First-principles data

PBE+D3(BJ) predicts that SiS2 (Pa-3) has a relative energy vs. the Ibam polymorph of 390.7 meV atom⁻¹.
DFT (PBEsol) gives ZnSiO3 ilmenite (remark: doubtful: it includes the strain energy of another functional's geometry) a relative energy vs. the Ibam polymorph of 13.69 meV atom⁻¹.
CHGNet 0.3.0+D3(BJ) (machine-learned potential) gives BeCl2 (Fm-3m, cubic) a relative energy vs. the Ibam polymorph of 1023 meV atom⁻¹.
PBE+D3(BJ) gives SiSe2 (P-3m1, trigonal) a relative energy vs. the Ibam polymorph of 22.72 meV atom⁻¹.